First-principles data

[GGA-PBEsol] ordered Cs₀.₂₅Rb₀.₇₅I₂ (space group Cm): average first-shell bond length around the I site = 3.083 angstrom